Computed values

Within PBEsol, TiMoCu2 (P-6m2, No. 187) is found to have a product of resistivity and electron mean free path along the c direction of 10.17 10⁻¹⁶ Ω m².

TaWMoC2 (R3m, No. 160) was studied in PBEsol, where its product of resistivity and electron mean free path along the c direction equals 13.75 10⁻¹⁶ Ω m².

silver (under biaxial strain of -0.75% in the (001) plane) was studied in revPBE, where its product of resistivity and electron mean free path along the c direction equals 8.673 10⁻¹⁶ Ω m².

CuIr (P4/mmm, No. 123) was studied in PBEsol, where its product of resistivity and electron mean free path along the c direction equals 5.251 10⁻¹⁶ Ω m², its VRH Poisson's ratio equals 0.358, its longitudinal sound velocity v_l (polycrystalline) equals 4.729 km s⁻¹, its polycrystalline transverse sound velocity equals 2.223 km s⁻¹ and its Debye characteristic temperature from elastic data equals 317.6 K.

Within PBEsol, CaCu5-type YCu5 (P6/mmm) is found to have a product of resistivity and electron mean free path along the c direction of 6.261 10⁻¹⁶ Ω m².

VWGe4 (P4/mmm, No. 123) was studied in PBEsol, where its product of resistivity and electron mean free path along the c direction equals 41.91 10⁻¹⁶ Ω m².

Within PBEsol, Hf2Al (I4/mcm) (on the lattice of Hf2Ni) is found to have a product of resistivity and electron mean free path along the c direction of 8.381 10⁻¹⁶ Ω m².

B1 titanium carbide (-1.5% [111] uniaxial strain, lateral dimensions fixed) was studied in PBE, where its product of resistivity and electron mean free path along the c direction equals 20.84 10⁻¹⁶ Ω m², its total energy per atom referenced to zero strain equals 3.546 meV/atom and its uniaxial stress σ (positive in tension) equals -7.166 GPa.

Within PBE, hexagonal tungsten carbide is found to have a product of resistivity and electron mean free path along the c direction of 29.90 10⁻¹⁶ Ω m².

Within PBEsol, TiVGe2 (P4/mmm, No. 123) is found to have a product of resistivity and electron mean free path along the c direction of 11.83 10⁻¹⁶ Ω m².

rutile ruthenium dioxide was studied in PBEsol, where its product of resistivity and electron mean free path along the c direction equals 10.81 10⁻¹⁶ Ω m².

Within PBEsol, Hf2WCN2 (P3m1, No. 156) (in the unit cell of Nb2WCN2) is found to have a product of resistivity and electron mean free path along the c direction of 35.42 10⁻¹⁶ Ω m².

Within r²SCAN, hexagonal close-packed magnesium (under biaxial strain of +0.5% in the (0001) plane) is found to have a product of resistivity and electron mean free path along the c direction of 9.870 10⁻¹⁶ Ω m², a total energy per atom referenced to zero strain of 0.515 meV/atom and a mean in-plane stress (negative in compression) of 0.489 GPa.

Within PBEsol, MgAlSi (P4/nmm, No. 129) is found to have a product of resistivity and electron mean free path along the c direction of 16.77 10⁻¹⁶ Ω m².

beta-lithium aluminide (Fd-3m, No. 227) (+1.5% [111] uniaxial strain) was studied in PBEsol, where its product of resistivity and electron mean free path along the c direction equals 25.25 10⁻¹⁶ Ω m², its total energy per atom referenced to zero strain equals 1.142 meV/atom and its uniaxial stress σ (positive in tension) equals 1.618 GPa.

Within PBEsol, dizirconium silicide (I4/mcm, No. 140) is found to have a product of resistivity and electron mean free path along the c direction of 12.35 10⁻¹⁶ Ω m².

Within PBE, ordered Zr0.5Hf0.5C (P4/mmm, No. 123) is found to have a product of resistivity and electron mean free path along the c direction of 28.17 10⁻¹⁶ Ω m².

Within r²SCAN, ZrNbC2 (P4/mmm, No. 123) (superlattice with a 1 + 1 repeat) is found to have a product of resistivity and electron mean free path along the c direction of 9.298 10⁻¹⁶ Ω m².

iridium oxide (P4_2/mnm, No. 136) (under biaxial strain of +2.4% in the (001) plane) was studied in PBEsol, where its product of resistivity and electron mean free path along the c direction equals 16.66 10⁻¹⁶ Ω m², its total energy per atom referenced to zero strain equals 16.86 meV/atom and its mean in-plane stress (negative in compression) equals 10.16 GPa.

Within r²SCAN, LaAl2Ge2 (P-3m1, No. 164) (-1% [0001] uniaxial strain) is found to have a product of resistivity and electron mean free path along the c direction of 78.92 10⁻¹⁶ Ω m², a total energy per atom referenced to zero strain of 0.564 meV/atom and a uniaxial stress σ (positive in tension) of -0.961 GPa.

C15 Laves phase TaV2 ((001) biaxial strain, ε_∥ = +3%, ε_⊥ = 0) was studied in PBEsol, where its product of resistivity and electron mean free path along the c direction equals 7.751 10⁻¹⁶ Ω m², its total energy per atom referenced to zero strain equals 34.72 meV/atom and its mean in-plane stress (negative in compression) equals 11.80 GPa.